compound, space group, case, functional, result
RbNa2AgS2, Pnnm, -, HSE06, calculated energy band gap 3.11 eV
CsSnH, Ama2, +0.75% shear strain between [010] and [100], PET-MAD-S 1.6 (machine-learned potential), lowest optical phonon frequency at Γ (imaginary shown as negative) 32.79 cm-1